DFT results

| Crystal | System | Method | Remark | ETS − E(DB⁰) − E(HCl, gas) [eV] |
|---|---|---|---|---|
| a Ge dangling bond (backed by two Ge and one Si) near the interface of SiO2 on relaxed Si0.25Ge0.75(001) | 0.5 Å into the Si0.25Ge0.75 from interface 2, total charge 0, reaction: Ge• + HCl → Ge-Cl + H | RPBE | one path at one site in one model; a route with other bond changes is lower; not checked against measurements | 1.80 |